{"formula": "Zr3NbC4", "sg": "R-3m", "xc": "DFT-LDA", "remark": "doubtful: it includes the strain energy of another functional's geometry", "formation energy [eV atom⁻¹]": -0.9}
{"formula": "MnFe6", "sg": "C2/m, No. 12", "xc": "DFT (PBE)", "remark": "doubtful", "density of states N(E) averaged over approximately EF ± 0.2 eV [states/eV per atom]": 1.260, "DOS spin polarization near EF [%]": 7.41, "highest spin magnetic moment among all atomic sites [Bohr magnetons]": 1.794}
{"formula": "wurtzite CdTe", "sg": "P63mc, No. 186", "xc": "DFT (r2SCAN)", "formation energy [eV atom⁻¹]": -0.6, "experiment": "CdTe (ZnS type, F-43m): formation enthalpy -24.33 kcal/mol (298 K)"}
{"formula": "ordered Ga0.2Al0.8N", "sg": "C2/m, No. 12", "xc": "DFT (PBE)", "remark": "doubtful", "orientationally averaged effective hole mass (harmonic average) [m₀]": 0.752}
{"formula": "(010)-oriented Ga3AlP2As2 surface", "sg": "Cm, No. 8", "case": "film 3.9 angstroms in thickness", "xc": "DFT (r2SCAN)", "electron affinity χ [eV]": 3.7}
{"formula": "CdZnSeTe", "sg": "R3m, No. 160", "case": "Ga at the Zn position (Ga_Zn), 1-in-7 replacement", "xc": "DFT (r2SCAN)", "net spin magnetic moment per cell [Bohr magnetons]": 0.915, "highest spin magnetic moment among all atomic sites [Bohr magnetons]": 0.196}
{"formula": "SnSb2Se2Te2", "sg": "R3m, No. 160", "case": "2D sheet, 1-layer-thick film", "xc": "hybrid DFT (HSE06)", "remark": "doubtful", "electron affinity χ [eV]": 4.3}
{"formula": "TaWMo", "case": "(010) film, about 14 Å thick (on the ordered crystal's own axes), with Re for the outermost Mo", "xc": "DFT (PBE)", "density of states N(E) averaged over approximately EF ± 0.2 eV [states/eV per atom]": 0.587}
{"formula": "TiSSe", "sg": "P-3m1", "case": "sheet, 1 layer", "xc": "PBE+D3(BJ)", "energy of cleavage [J/m^2]": 0.5}
{"formula": "Fe6PtNi", "sg": "P4/mmm, No. 123", "case": "neutral Pt-on-Ni antisite (Pt_Ni), 32-atom simulation cell", "xc": "DFT (PBEsol)", "density of states N(E) averaged over approximately EF ± 0.4 eV [states/eV per atom]": 1.006, "DOS spin polarization near EF [%]": -43.58, "net spin magnetic moment per cell [Bohr magnetons]": 67.92, "highest spin magnetic moment among all atomic sites [Bohr magnetons]": 2.700}
{"formula": "TiSnSe4O12", "sg": "P-1, No. 2", "xc": "DFT (PBEsol)", "volume per atom [Å³/atom]": 14}
{"formula": "HfSn2S5Se", "sg": "Cm, No. 8", "xc": "vdW-DF-cx", "effective mass of electrons [m₀]": 0.67}
{"formula": "HfZrTaS6", "sg": "Cm, No. 8", "xc": "PBE+D3(BJ)", "calculated bandgap energy [eV]": 0.0}
{"formula": "HfNb2CN2", "sg": "P-3m1, No. 164", "case": "neutral Hf vacancy (V_Hf), 24-atom supercell, elemental reference states", "xc": "SevenNet-0 (machine-learned potential)", "formation energy E_f [eV]": 2.8}
{"formula": "Zr2CN", "sg": "R-3m, No. 166", "xc": "DFT (PBEsol)", "formation energy [eV atom⁻¹]": -1.5}
{"formula": "WGe2", "sg": "I4/mmm", "case": "(100) surface, 8.3 Å film", "xc": "DFT (PBEsol)", "density of states N(E) averaged over approximately EF ± 0.2 eV [states/eV per atom]": 0.515}
{"formula": "In3GaPAs2Sb", "sg": "Pm", "xc": "DFT (PBE)", "remark": "doubtful: it includes the strain energy of another functional's geometry", "formation energy [eV atom⁻¹]": -0.2}
{"formula": "(110)-oriented ordered Hf0.5Zr0.5O2 surface", "sg": "I41/a, No. 88", "case": "film 7.2 angstroms in thickness", "xc": "MACE-MPA-0 (machine-learned potential)", "surface formation energy [J/m^2]": 0.9}
{"formula": "(001)-oriented sodalite-type MgO surface", "case": "film 3.8 angstroms in thickness", "xc": "DFT (PBE)", "WF [eV]": 4.0, "experiment": "MgO (Fm-3m): work function 4.4 eV"}
{"formula": "(001)-oriented monoclinic LaTaO4 surface", "case": "film 7.6 angstroms in thickness", "xc": "DFT (r2SCAN)", "VBM depth below vacuum [eV]": 5.9}
{"formula": "L12 TaCo3", "sg": "Pm-3m", "case": "(111) surface, 4.2 Å film", "xc": "DFT (PBE)", "WF [eV]": 4.7}
{"formula": "Si4C3Ge", "sg": "Amm2", "case": "P substituting for Ge, 1 in 4", "xc": "DFT (PBEsol)", "a [Å]": 3.191, "b [Å]": 6.623, "lattice constant c [Å]": 9.358, "doped-site bond distance d_avg, averaged over the 4 nearest neighbours [Å]": 2.175, "change in average atomic volume [%]": -1.233}
{"formula": "GaAlTe2", "case": "neutral Ga-on-Te antisite (next to 3 Ga) in a sheet, under -0.8% of biaxial strain in its plane, 36-atom cell", "xc": "DFT (PBEsol)", "thickness d from the bottommost to the topmost atom [Å]": 5.172, "average outward displacement of the defect's nearest neighbors [Å]": 0.102, "maximum displacement of a host atom from its unrelaxed position [Å]": 0.146}
{"formula": "alpha-NiS", "sg": "P63/mmc", "case": "(11-20) surface, 3.4 Å film", "xc": "DFT (r2SCAN)", "density of states N(E) averaged over approximately EF ± 0.4 eV [states/eV per atom]": 0.924}
{"formula": "(100)-oriented Bi2OSe2 surface", "sg": "P4/nmm, No. 129", "case": "film 6.1 angstroms in thickness", "xc": "DFT (PBE)", "VBM depth below vacuum [eV]": 4.8}
{"formula": "ordered Si0.5Sn0.5", "sg": "R3m, No. 160", "case": "Bi at the Sn position (Bi_Sn) (site 4 of 5), doped with 20% bismuth", "xc": "DFT (PBE)", "remark": "doubtful", "density of states N(E) averaged over approximately EF ± 0.4 eV [states/eV per atom]": 0.327}
{"formula": "(100)-oriented Mg5ZnO6 surface", "sg": "C2/m, No. 12", "case": "film 6.4 angstroms in thickness", "xc": "MACE-MPA-0+D3(BJ) (machine-learned potential)", "surface formation energy [J/m^2]": 1.2}
{"formula": "IrSbTe", "sg": "Pca21", "case": "(100) surface, 6.4 Å film", "xc": "DFT (PBE)", "VBM depth below vacuum [eV]": 4.8}
{"formula": "(001)-oriented B27 FeB surface", "case": "film 4.0 angstroms in thickness", "xc": "DFT-LDA", "magnetization M [Bohr magnetons per atom]": 0.9}
{"formula": "Sn2NBr", "sg": "Pmn21, No. 31", "xc": "SCAN", "orientationally averaged effective hole mass (harmonic average) [m₀]": 0.778}
{"formula": "PdAu", "case": "(11-20)-oriented film, ~7 Å thick ({110} of the parent cubic lattice), outermost Pd replaced by Ni", "xc": "DFT (PBE)", "average nearest-neighbor distance ⟨dNN⟩ [Å]": 2.657, "thickness d from the bottommost to the topmost atom [Å]": 5.755, "substituent–host NN distance in the slab [Å]": 2.502}
{"formula": "KNa3Ta2Nb2O12", "sg": "P-4m2, No. 115", "xc": "DFT (PBE)", "volume per atom [Å³/atom]": 13}